Computed values

[r2SCAN] Ca10(PO4)6Te (space group P-3), (10-11) surface, ending in O (out of CaO2) over Ca (out of CaO), O (out of CaO), O, PO, CaO (out of CaO2) and PO2: unoccupied surface-state depth (Ec − Ess) = 0.23 eV, isotropic surface stress f (tensile positive) = 0.5 N/m
[r2SCAN] O8SrTe3 (space group P42/m), (211)-oriented surface, a half layer of O termination above Te (out of TeO), O (out of TeO), a half layer of O and SrO: unoccupied surface-state depth (Ec − Ess) = 0.19 eV, isotropic surface stress f (tensile positive) = 0.2 N/m
[r2SCAN] Ge2O6Si (space group C2/c), (100)-oriented surface, a half layer of Ge2O2 termination above 2 O: unoccupied surface-state depth (Ec − Ess) = 0.44 eV, isotropic surface stress f (tensile positive) = -0.5 N/m
[r2SCAN] Ba4MgSi2N6 (space group Fddd), (001) surface, ending in Ba over Ba and 2 N (remark: The ionisation energy lies outside the usual range, so it may be wrong): unoccupied surface-state depth (Ec − Ess) = 1.57 eV, isotropic surface stress f (tensile positive) = 0.6 N/m
[r²SCAN+U] groatite (CaH2Mn2NaO12P3), (110)-oriented surface, O termination above NaMnO: unoccupied surface-state depth (Ec − Ess) = 0.56 eV, isotropic surface stress f (tensile positive) = 1.4 N/m
[r2SCAN] Zr(SO4)2 (space group Pnma), (001) surface, ending in half a plane of O over O, SO2, O, Zr, S, O, 2 O, 2 O, O, S, Zr, O, SO2, O and 2 O: unoccupied surface-state depth (Ec − Ess) = 0.17 eV, isotropic surface stress f (tensile positive) = 1.2 N/m
[r2SCAN] As2GaLiNa2 (space group Cmce), (110)-oriented surface, Na termination above As and Ga: unoccupied surface-state depth (Ec − Ess) = 0.15 eV, isotropic surface stress f (tensile positive) = 0.0 N/m
[r²SCAN+U] Ca2VO3 (space group P-3m1), (10-12) surface, ending in Ca2VO3 over Ca2VO3: unoccupied surface-state depth (Ec − Ess) = 1.16 eV, isotropic surface stress f (tensile positive) = 2.2 N/m
[r²SCAN+rVV10] AlCl4In (space group Pnma), (100)-oriented surface, Cl termination above AlCl2 and In: unoccupied surface-state depth (Ec − Ess) = 0.16 eV, isotropic surface stress f (tensile positive) = 0.1 N/m
[r²SCAN+rVV10] C6H6CuN8O4 (space group P21/c), (001)-oriented surface, N (out of ON2) termination above N, CH, ON (out of ON2) and N: unoccupied surface-state depth (Ec − Ess) = 1.23 eV, isotropic surface stress f (tensile positive) = 0.0 N/m
[r²SCAN+rVV10] anti-Ruddlesden-Popper Sr4P2O (space group I4/mmm), (101) surface, ending in half a plane of SrO over Sr: unoccupied surface-state depth (Ec − Ess) = 0.38 eV, isotropic surface stress f (tensile positive) = 0.4 N/m
[r2SCAN] La3AlVS7 (space group P63), (11-20) surface, ending in La over LaS2: unoccupied surface-state depth (Ec − Ess) = 0.16 eV, isotropic surface stress f (tensile positive) = 0.4 N/m
[r²SCAN+rVV10] copper hydroxide fluoride (space group P21/c), (010)-oriented surface, OH termination above CuF: unoccupied surface-state depth (Ec − Ess) = 0.32 eV, isotropic surface stress f (tensile positive) = 0.0 N/m
[r²SCAN+rVV10] AsBi2PSr6 (space group P21/c), (010)-oriented surface, 2 Sr termination above Bi: unoccupied surface-state depth (Ec − Ess) = 0.18 eV, isotropic surface stress f (tensile positive) = 0.0 N/m
[r²SCAN+rVV10] Au3TaTe4 (space group P-43m), (100) surface, ending in half a plane of Au over 2 Te: unoccupied surface-state depth (Ec − Ess) = 0.34 eV, isotropic surface stress f (tensile positive) = 0.2 N/m
[r²SCAN+rVV10] KOH·4H2O (space group P21/c), (010)-oriented surface, H termination above H and O: unoccupied surface-state depth (Ec − Ess) = 0.13 eV, isotropic surface stress f (tensile positive) = 0.3 N/m
[r2SCAN] zinc blende aluminium phosphide (space group F-43m), (100)-oriented surface, a half layer of Al termination above P: unoccupied surface-state depth (Ec − Ess) = 0.44 eV, isotropic surface stress f (tensile positive) = -0.3 N/m
[r2SCAN] LaO6RhSr3 (space group R-3c), (01-12)-oriented surface, a half layer of SrLa termination above O (remark: The ionisation energy lies outside the usual range, so it may be wrong): unoccupied surface-state depth (Ec − Ess) = 1.54 eV, isotropic surface stress f (tensile positive) = 1.2 N/m
[r2SCAN] O12Si5Tl4 (space group C2/c), (11-1)-oriented surface, O termination above O and 2 O: unoccupied surface-state depth (Ec − Ess) = 0.17 eV, isotropic surface stress f (tensile positive) = 0.2 N/m
[r2SCAN] AsBePSi (space group Cc), (010)-oriented surface, BeP termination above SiAs: unoccupied surface-state depth (Ec − Ess) = 0.67 eV, isotropic surface stress f (tensile positive) = 0.7 N/m
[r2SCAN] magnesium metaphosphate (space group C2/c), (110)-oriented surface, O termination above MgO: unoccupied surface-state depth (Ec − Ess) = 0.35 eV, isotropic surface stress f (tensile positive) = 1.8 N/m
[r2SCAN] BeSe2Zn (space group Cm), (010)-oriented surface, BeSe2Zn termination above BeSe2Zn: unoccupied surface-state depth (Ec − Ess) = 0.23 eV, isotropic surface stress f (tensile positive) = 0.4 N/m
[r²SCAN+U] MnO8Ta2Zn2 (space group C2/c), (010)-oriented surface, 4 O termination above 2 O: unoccupied surface-state depth (Ec − Ess) = 0.63 eV, isotropic surface stress f (tensile positive) = 0.9 N/m
[r2SCAN] Cr9In7S24 (space group Cm), (010)-oriented surface, In termination above 2 S, InCr2S4, 2 S, Cr and CrS: unoccupied surface-state depth (Ec − Ess) = 0.31 eV, isotropic surface stress f (tensile positive) = 0.4 N/m
[r2SCAN] β-bismuth tantalate, (01-1)-oriented surface, O termination above O and TaO: unoccupied surface-state depth (Ec − Ess) = 0.37 eV, isotropic surface stress f (tensile positive) = 0.4 N/m
[r²SCAN+rVV10] cubic potassium hexachlorotellurate (space group Fm-3m), (211)-oriented surface, a half layer of Cl termination above KTeCl (out of K2TeCl2) and 4 Cl and, on the other side, KCl (out of K2TeCl2) termination above a half layer of Cl and K2TeCl2: unoccupied surface-state depth (Ec − Ess) = 0.42 eV, mean direction-averaged surface stress (tensile positive) = 0.1 N/m
[r2SCAN] MgGeAs2 (space group I-42d), (101) surface, ending in half a plane of As over Mg: unoccupied surface-state depth (Ec − Ess) = 0.36 eV, isotropic surface stress f (tensile positive) = 2.2 N/m
[r2SCAN] Ca4N2S (space group Cmcm), (001)-oriented surface, a half layer of CaS termination above Ca: unoccupied surface-state depth (Ec − Ess) = 1.16 eV, isotropic surface stress f (tensile positive) = 0.0 N/m
[r²SCAN+rVV10] AuCdCsS2 (space group Cmme), (111)-oriented surface, a half layer of Au termination above Cs: unoccupied surface-state depth (Ec − Ess) = 0.40 eV, isotropic surface stress f (tensile positive) = 0.0 N/m
[r²SCAN+U] BaMnP2O7 (space group P21/c), (001) surface, ending in O over Ba: unoccupied surface-state depth (Ec − Ess) = 0.21 eV, isotropic surface stress f (tensile positive) = 0.7 N/m
[r2SCAN] B2C2Mg (space group Pnnm), (010)-oriented surface, a half layer of Mg termination above BC: unoccupied surface-state depth (Ec − Ess) = 1.47 eV, isotropic surface stress f (tensile positive) = 0.7 N/m
[r2SCAN] O4PtSn (space group I41md), (110)-oriented surface, 2 O termination above PtSn: unoccupied surface-state depth (Ec − Ess) = 0.54 eV, isotropic surface stress f (tensile positive) = 2.1 N/m